First-principles data

| Compound | Space group | Case | Method | Remark | Result | measured |
|---|---|---|---|---|---|---|
| SnGeBi4Te8 | - | sheet | PBEsol | - | orientationally averaged effective hole mass (harmonic average) 0.562 m₀ | - |
| orthorhombic SrPbHfTiO$_{6}$ | Pmmm | +3% isotropic strain within the (001) plane | LDA | - | orientationally averaged effective hole mass (harmonic average) 0.476 m₀ | - |
| GaAl2N3 | C222 | - | GLLB-SC | - | orientationally averaged effective hole mass (harmonic average) 0.651 m₀ | - |
| rhombohedral ordered AlAs$_{0.5}$Sb$_{0.5}$ | R3m | - | PBE | - | orientationally averaged effective hole mass (harmonic average) 0.188 m₀ | - |
| ordered W$_{0.5}$Mo$_{0.5}$S$_{2}$ | - | free-standing 2D crystal | PBEsol | - | orientationally averaged effective hole mass (harmonic average) 0.480 m₀ | - |
| tetragonal LaNbO$_{4}$ | P$\bar{4}$m2 | - | rSCAN | - | orientationally averaged effective hole mass (harmonic average) 6.260 m₀ | - |
| Si5GeN8 | Pm | - | PBEsol | - | orientationally averaged effective hole mass (harmonic average) 1.066 m₀ | - |
| monoclinic Al$_{6}$Se$_{5}$S | Cm | - | LDA | - | orientationally averaged effective hole mass (harmonic average) 0.453 m₀ | - |
| V$_{2}$O$_{5}$ | - | free-standing 2D crystal, uniaxial Δa/a$_{0}$ = -1.2%, with a the shortest lattice vector | PBE | doubtful | orientationally averaged effective hole mass (harmonic average) 3.801 m₀ | - |
| 15R-SiC | - | [0001]–[11$\bar{2}$0] shear strain: +1.5% | GFN1-xTB (tight binding) | - | orientationally averaged effective hole mass (harmonic average) 0.917 m₀ | unstrained SiC (4H, P63mc): hole mass 1 m_e (300 K) |
| orthorhombic CaCO$_{3}$ | Pnma | +1.6% isotropic strain within the (001) plane | SCAN | doubtful | orientationally averaged effective hole mass (harmonic average) 2.804 m₀ | - |
| monoclinic HfTi$_{2}$VO$_{8}$ | Pm | - | r2SCAN+D3(BJ)-ATM | doubtful | orientationally averaged effective hole mass (harmonic average) 3.213 m₀ | - |
| cubic Al$_{4}$P$_{3}$N | P$\bar{4}$3m | - | r2SCAN | - | orientationally averaged effective hole mass (harmonic average) 0.417 m₀; G$_{Hill}$ 63.20 GPa; Hill Young's modulus E$_{H}$ 158.9 GPa; elastic modulus C$_{11}$ 167.1 GPa; elastic modulus C$_{12}$ 79.97 GPa | - |
| monoclinic AuNaTe$_{4}$ | P2/c | - | PBEsol | - | orientationally averaged effective hole mass (harmonic average) 0.538 m₀ | - |
| InGa2Al2As5 | Cm | +2% uniaxial strain along [010], other dimensions held | PBE | - | orientationally averaged effective hole mass (harmonic average) 0.089 m₀; strain energy E$_{s}$ 3.365 meV atom⁻¹; σ$_{uniaxial}$ (tensile > 0) 2.202 GPa | - |
| tetragonal ordered Ge$_{2.5}$Sn$_{0.5}$N$_{4}$ | I$\bar{4}$ | - | revTPSS | doubtful | orientationally averaged effective hole mass (harmonic average) 1.614 m₀ | - |
| trigonal GdLuO$_{3}$ | P3m1 | - | PBEsol | - | orientationally averaged effective hole mass (harmonic average) 0.896 m₀; largest atomic spin magnetic moment 6.772 μ_B | - |
| Y2GaInN4 | R3m | on the lattice of Y2ScInN4 | PBEsol | - | orientationally averaged effective hole mass (harmonic average) 0.616 m₀ | - |
| tetragonal MgCd$_{4}$S$_{4}$Se | I$\bar{4}$m2 | - | LDA | - | orientationally averaged effective hole mass (harmonic average) 0.338 m₀ | - |
| rhombohedral CaZnO$_{2}$ | R$\bar{3}$m | - | PBEsol | doubtful | orientationally averaged effective hole mass (harmonic average) 0.893 m₀ | - |
| monoclinic Ge$_{4}$SSe$_{2}$Te | Pm | - | MS2 | - | orientationally averaged effective hole mass (harmonic average) 0.319 m₀ | - |
| monoclinic MgCd$_{2}$Zn$_{3}$O$_{6}$ | Cm | under biaxial strain of +3.6% in the (100) plane, other dimensions fixed | r2SCAN | - | orientationally averaged effective hole mass (harmonic average) 0.563 m₀; direction-averaged in-plane stress σ$_{ip}$ (positive for tension) 8.591 GPa | - |
| hexagonal ordered Hg$_{0.5}$Zn$_{0.5}$S | P6$_{3}$mc | under 1.5 GPa | GLLB-SC | - | orientationally averaged effective hole mass (harmonic average) 0.326 m₀ | - |
| cubic Cs$_{2}$InBiF$_{6}$ | Fm$\bar{3}$m | - | WC | - | orientationally averaged effective hole mass (harmonic average) 0.312 m₀ | - |
| tetragonal ordered Sn$_{0.5}$Si$_{0.5}$O$_{2}$ | P$\bar{4}$2$_{1}$m | +0.75% isotropic strain within the (001) plane | PBE+D3 | - | orientationally averaged effective hole mass (harmonic average) 1.644 m₀ | - |
| CdInAlSe$_{4}$ | - | free-standing 2D crystal | PBE | - | orientationally averaged effective hole mass (harmonic average) 0.596 m₀ | - |
| ordered PbS$_{0.5}$Se$_{0.5}$ | - | free-standing 2D crystal | PBE | doubtful | orientationally averaged effective hole mass (harmonic average) 0.220 m₀ | - |
| Sc2BiAlO6 | Cm | - | PBEsol | - | orientationally averaged effective hole mass (harmonic average) 1.206 m₀ | - |
| orthorhombic SiO$_{2}$ | Ima2 | +2% isotropic strain within the (001) plane | WC | doubtful | orientationally averaged effective hole mass (harmonic average) 4.195 m₀ | - |
| monoclinic NaOH | - | under biaxial strain of +2.25% in the (010) plane, other dimensions fixed | PBE | doubtful | orientationally averaged effective hole mass (harmonic average) 1.370 m₀ | - |
| CdZnSSe | Cm | +3% biaxial strain in the (010) plane | SCAN | - | orientationally averaged effective hole mass (harmonic average) 0.344 m₀ | - |
| rhombohedral Mn$_{2}$P$_{2}$S$_{3}$Se$_{3}$ | R3 | - | PBE | doubtful | orientationally averaged effective hole mass (harmonic average) 0.972 m₀ | - |